Computed values

With PET-OMat-S (machine-learned potential), we obtain for HgMg$_{2}$STe$_{2}$ (#156) (remark: without LO-TO splitting) a highest-frequency Γ mode without LO–TO splitting of 332 cm^-1.